First-principles data

| Compound | Symmetry | System | Theory | Maximum over directions of the lattice thermal conductivity (LTC) at 300 K using r²SCAN with a dispersion correction [W/(m K)] | Tr(κ_L)/3 of the isotopically pure material at 300 K (BTE, r2SCAN functional) [W/(m K)] | Fractional four-phonon contribution to the inverse lifetime of heat-carrying phonons at 300 K from Boltzmann transport theory at the r2SCAN level [%] | Λ_50 at 300 K (phonon BTE, r2SCAN) [nm] | Lattice thermal conductivity along the a axis at 300 K from the Boltzmann transport equation with r2SCAN [W/(m K)] | κ_L along b at 300 K (r2SCAN, phonon BTE) [W/(m K)] |
|---|---|---|---|---|---|---|---|---|---|
| Si2AsP | P-6m2 | temperature: 300 | r²SCAN+rVV10 | 105.8 | 73.04 | 11.0 | 206.2 | 105.82 | 105.82 |